The (10-14) surface of MoHg7As7P6 (R3) was studied in DFT (r2SCAN) (remark: may be polar), where its E$_{surf}$ equals 0.22 J/m^2.
The (210) surface plane of TaW$_2$Pd (No. 131) was studied in DFT (r2SCAN), where its E$_{surf}$ equals 2.99 J/m^2.
The (010) surface of K4SnSe4 (Pnma) was studied in DFT (r2SCAN), where its E$_{surf}$ equals 0.27 J/m^2.
The (301) surface of tetragonal Mo5Si3 (I4/mcm) was studied in DFT (r2SCAN), where its E$_{surf}$ equals 2.64 J/m^2.
Within DFT (LDA), the (20$\bar{2}$1) surface plane of TlScHf$_2$N$_2$ (No. 194) is found to have an E$_{surf}$ of 1.81 J/m^2.
The (101) surface plane of LaPdGa$_6$ (No. 123) was studied in DFT (r2SCAN), where its E$_{surf}$ equals 1.05 J/m^2.
The (001) surface plane of ScHfCN (No. 129) was studied in DFT (r2SCAN), where its E$_{surf}$ equals 1.44 J/m^2.
The (001) surface of LuOF (P4/nmm) was studied in DFT (r2SCAN), where its E$_{surf}$ equals 0.99 J/m^2.
Experiment gives ZrO2 (monoclinic, P21/c) a mean surface energy of 1.9 J/m² (surface enthalpy, derived from experimental data). The (102) surface plane of anatase-type zirconium(IV) oxide (No. 141) was studied in DFT-PBEsol, where its E$_{surf}$ equals 1.13 J/m^2.
Within DFT (r2SCAN), the (101) surface of Zn4GeS6 (Cc) is found to have an E$_{surf}$ of 0.33 J/m^2.
The (11$\bar{1}$) surface plane of Sr$_4$Zn$_2$Ta$_2$O$_{11}$ (No. 8) was studied in DFT (r2SCAN), where its E$_{surf}$ equals 0.76 J/m^2.
Within DFT (r2SCAN), the (102) surface plane of LaMgSn (No. 62) is found to have an E$_{surf}$ of 0.85 J/m^2.